DFT results

PBE predicts that ordered PbS0.5Se0.5 (R-3m) has an atomic volume of 28 Å^3/atom.
HSE06@PBE gives Na2H2SbI (Pm) a calculated E_g of 1.1 eV.
PBE+U gives Sr2CrMnO5 (Ima2) a lattice parameter a of 16.34 Å, a cell parameter along the b axis of 5.681 Å and a lattice constant c of 5.529 Å.
PBE gives WMoO6 (P4mm) (at 4.5 GPa) a calculated E_g of 0.2 eV.
PBEsol predicts that a sheet of moly disulfide (MoS2) (-0.5% equibiaxial in-plane strain) has a work function Φ of 5.7 eV.
PBEsol gives LiAgTaNbO6 (R3) a conduction-band effective mass of 1.39 m0.
GFN1-xTB (tight binding) predicts that hexagonal-diamond germanium (P63/mmc) has a minimum optical phonon frequency ω_min at the Γ point (imaginary modes negative) of 48.75 cm-1.
PBE predicts that Pb3Ge13 (P3m1) (+2.25% [1-100]/[0001] shear strain) has an average distance from each atom to its closest neighbor of 2.550 Å, a shortest Ge–neighbor distance in the first coordination shell of 2.475 Å and a maximum first-shell bond length around germanium of 2.807 Å.